{"formula": "chromium rhenium oxide (CrReO6)", "sg": "P4/mmm, No. 123", "xc": "LAK", "D(E) averaged from about 0.2 eV below to about 0.2 eV above E_F [states/eV per atom]": 0.305}
{"formula": "titanium lead oxide (Ti6Pb2O)", "sg": "P-3m1, No. 164", "xc": "DFT-PBEsol", "D(E) averaged from about 0.2 eV below to about 0.2 eV above E_F [states/eV per atom]": 0.997}
{"formula": "CrCo3 intermetallic", "sg": "Pmmm, No. 47", "xc": "PBEsol+SOC", "net magnetization [μB/atom]": 0.45}
{"formula": "C18H10Cl2Sb2O4", "sg": "P21/c, No. 14", "xc": "rVV10", "softest optical mode frequency at q = 0 (negative if unstable) [cm⁻¹]": 19.73}
{"formula": "Se2Si", "sg": "P-3m1, No. 164", "case": "(0001) plane strained biaxially by +2.25%", "xc": "HSE06+D3", "electron band mass [mₑ]": 0.33}
{"formula": "Br2Cl2Rb2Zn", "sg": "I4/mmm, No. 139", "xc": "DFT-PBEsol", "ΔE_f [eV atom⁻¹]": -1.58}
{"formula": "lanthanum manganese platinum germanide (LaMnPtGe2)", "sg": "I-4m2, No. 119", "case": "under biaxial strain of -3% in the (001) plane, other dimensions fixed", "xc": "DFT-PBEsol", "D(E) averaged from about 0.4 eV below to about 0.4 eV above E_F [states/eV per atom]": 0.751, "largest local magnetic moment (spin contribution) [μ_B]": 2.968, "mean biaxial stress (tension positive) [GPa]": -8.088}
{"formula": "Sr2Au4AgSn3", "sg": "P-4m2", "xc": "DFT-PBEsol", "softest optical mode frequency at q = 0 (negative if unstable) [cm⁻¹]": -29.43}